Calculated properties

According to LDA, Ir on the Si site in β-Si3N4 (P63/m, No. 176) (1 in 18) (remark: doubtful) has a calculated widest band gap in the vicinity of the Fermi level of 0.990 eV. In the lab, undoped Si3N4 (amorphous) shows a band gap of 5.0 eV (298 K).